| Crystal | Space group | System | Theory | Substitution energy [eV] |
|---|---|---|---|---|
| Ir3Hf2Sc2 | R-3m, no. 166 | substitutional Ag on the Ir site (11-fold site), 1-in-21 replacement | PET-OMAD-S (machine-learned potential) | 2.27 |